First-principles data

We ran PBE0-D3(BJ)//ωB97X-D3(BJ) on the gas-phase dissociative ionization e⁻ + PdCp(allyl) → Pd(allyl) + Cp⁺ + 2 e⁻ (remark: not checked against measurements) and found that its thermodynamic threshold energy at 0 K is 11.35 eV.

We ran RPBE ΔSCF on r2SCAN+rVV10 geometries on a surface Ir atom (bonded to 9 Ir, and to 2 C of the adsorbate; 0.2 Å above the adsorbate-free surface's top heavy atom; one of 2 alike) beside the adsorbed product of the step RuCp2 → Ru(C5H5)* + C5H5* on bare Ir(111) (coverage 0.98 per nm²) (remark: its lab check passed, but had no case like this; the product may have lower forms) and found that its Ir 4f7/2 core-level binding energy relative to E_F (calibrated against one experimental peak) is 60.66 eV and its XPS chemical shift of Ir 4f7/2 from the substrate component is -0.15 eV.